Computed values

bare β-Si3N4(0001), B atom (in BCl2; bonded to 2 Cl, and to N of the surface) of reacted BCl3 (split into BCl2 (on N and Si) and Cl (on Si)), coverage 0.67 per nm² / r2SCAN on r2SCAN+rVV10 geometries (remark: the surface is metastable, as it has a lower form; other products may be lower) / initial-state Bader charge of B (no core hole) 2.13 e
4H-silicon carbide, B interstitial (Bᵢ), 4H polytype, charge +3, atom: B with 4 C at 1.74 Å and 6 Si at 2.30 to 2.31 Å, part of the defect / DFT (r2SCAN) / ground-state partial charge on boron from Bader analysis 1.72 e
an extra B atom in amorphous TiN, relaxed from the largest voids, mean over sites / DFT (r2SCAN) (remark: a learned potential made the glass) / Bader effective charge of B at its stable site, positive for electron loss 1.20 e / V_Bader(B) at the energy minimum 5.7 Å^3 / on-site magnetic moment of boron in its relaxed configuration 0.0 μ_B / dNN of B at its relaxed site 1.48 angstrom
Ir(111), with a quarter layer of O in fcc hollows (2×2), B atom (bonded to 3 Cl, and to O of the surface) of intact adsorbed BCl3, coverage 0.98 per nm² / r2SCAN on r2SCAN+rVV10 geometries (remark: partly dissociated, with a bond stretched by over 18%; a bond of the surface opens) / initial-state Bader charge of B (no core hole) 2.09 e / Q_Bader of B (final state, incl. core-hole charge) 1.14 e / gain in QTAIM electron population of the adsorbate due to the core hole (exaggerates the charge transfer) 0.88
a-SiO₂ with OH coverage of 4.1 nm⁻², B atom (in BH2; bonded to 2 H, and to O of the surface) of reacted BH3 (split into BH2 (on O) and H (on Si)), coverage 0.69 per nm² / r2SCAN on r2SCAN+rVV10 geometries (remark: one small patch, and a learned potential made the glass; the surface is metastable, as it has a lower form; other products may be lower) / initial-state Bader charge of B (no core hole) 2.02 e / Q_Bader of B (final state, incl. core-hole charge) 0.68 e / gain in QTAIM electron population of the adsorbate due to the core hole (exaggerates the charge transfer) 0.63
cubic boron nitride (F4̄3m), Si–vacancy complex (Si_{B}–V_{N}), charge +2 / DFT (r2SCAN) (remark: the vacancy's electrons may be shared out unevenly) / q_Bader(B) averaged over 3 atoms 2.1 Å from the defect center 2.03 e / q_Bader(N) averaged over 3 atoms 2.1 Å from the defect center -2.23 e / q_Bader(N) averaged over 6 atoms 2.6 Å from the defect center -2.20 e / q_Bader(N) averaged over 3 atoms 3.1 Å from the defect center -2.20 e
TaN (P-6m2), interstitial B, most stable site, B takes a site of N and pushes that atom out, B next to 1 N, host N displaced off the lattice sites / DFT (r2SCAN) / Bader charge on B -0.49 e / QTAIM atomic basin volume of B 8.4 Å^3
cubic platinum (Fm3̄m), interstitial B at the intrinsic stacking fault on (111) / DFT (r2SCAN) / Q_Bader(B), lowest-energy fault site 0.57 e / dNN(B), lowest-energy fault site 2.09 angstrom / Q_Bader(B), far from the fault 0.66 e / dNN(B) far from the fault 2.076 angstrom / relaxation volume far from the fault 9.2 Å^3
tetragonal titanium trialuminide (I4/mmm), B interstitial (Bᵢ), most stable site, B next to 5 Al and 1 Ti / DFT (r2SCAN) / Bader charge on B -3.23 e / QTAIM atomic basin volume of B 21.3 Å^3
sinoite (disilicon dinitride oxide), B–vacancy complex (B_{Si}–V_{O}), charge +1, atom: B with 3 N at 1.47 to 1.48 Å, part of the defect / DFT (r2SCAN) (remark: the vacancy's electrons may be shared out unevenly) / ground-state partial charge on boron from Bader analysis 2.22 e
cubic trinickel aluminide (Pm3̄m), B trapped at a vacancy of Al, B next to 8 Ni / DFT (r2SCAN) (remark: run without spin, though r2SCAN would give the crystal moments) / Bader charge on B -0.12 e / QTAIM atomic basin volume of B 8.7 Å^3
orthorhombic titanium monosilicide (Pnma), B interstitial (Bᵢ), most stable site, B next to 2 Si and 4 Ti / DFT (r2SCAN) / Bader charge on B -1.94 e / QTAIM atomic basin volume of B 12.8 Å^3
B atom inserted into amorphous TaN, relaxed from the largest voids, mean over sites / DFT (r2SCAN) (remark: a learned potential made the glass) / Bader effective charge of B at the easiest hop's saddle, positive for electron loss 0.52 e / volume of the Bader basin of B at the easiest hop's saddle 7.6 Å^3 / magnetic moment on B at the transition state for the lowest-energy-barrier hop 0.0 μ_B / minimum B–neighbour separation at the saddle point of the most facile hop 1.65 angstrom
cubic silicon (Fd3̄m), B on Si's site at the extrinsic stacking fault on (111), charge -1 / r2SCAN (VASP) / net atomic charge of B from Bader analysis, site nearest the fault plane -1.2 e / minimum B–Si separation for the site nearest the fault plane 2.082 angstrom / off-site shift Δr(B) at the site closest to the fault 0.00 angstrom / Q_Bader(B), far from the fault -1.2 e / distance from B to its nearest Si neighbor in the bulk-like region far from the fault 2.084 angstrom / off-site shift Δr(B) at a site remote from the fault 0.00 angstrom
cubic AlOs (Pm3̄m), B interstitial (Bᵢ), most stable site, B next to 2 Al and 4 Os / DFT (r2SCAN) / Bader charge on B -0.92 e / QTAIM atomic basin volume of B 8.5 Å^3
cubic copper (Fm3̄m), B trapped at a vacancy, B next to 12 Cu / DFT (r2SCAN) / Bader charge on B -0.34 e / QTAIM atomic basin volume of B 10.3 Å^3